First-principles data

* Pd8As [Cmmm], double counting: fixed, bands: r2scan, kelvin: 600: r2SCAN+DMFT at 600 K with a fixed double counting, paramagnetic Eg (DMFT, paramagnetic) 0.0 eV, m*/m_DFT from DMFT 1.10
* BiInO3 [R3c]: DFT (r2SCAN) theoretical bandgap 3.54 eV
* H2Si2CO3 [R3m]: r2SCAN+rVV10 average volume per atom 13.8 Å3/atom
* ScAs3Se6 [Pm]: r2SCAN+rVV10 theoretical density 4.98 g/cm³, signed distance to the hull of all other phases (positive above) 17 meV per atom, cohesive energy 3.54 eV per atom